[r2SCAN] yttrium zinc phosphide YZn3P3 [Cmcm]: magnetic moment = 0.00 μB/atom
[PBEsol] alpha-ThSi2-type LaSi2 [I41/amd]: magnetic moment = 0.00 μB/atom
[r2SCAN] calcium nickel silicide CaNiSi [Pnma]: magnetic moment = 0.00 μB/atom
[r2SCAN] zirconium molybdenum carbide Zr2Mo2C3 [R-3m]: magnetic moment = 0.00 μB/atom